silver (Fm3̄m), Cl adatom on the (111) surface, Cl at the terrace center, 1-fold coordinated to terrace Ag, on the unreconstructed stepped (557) surface with 14.1 Å wide terraces and A steps (close-packed, square microfacet), 1 Cl per 8.6 Å of step length
functional: GGA-PBEsol
remark: not checked against measurements; on a coarse k-mesh; may be a saddle
relative energy ΔE with respect to the preferred site in the middle of the terrace: 0.42 eV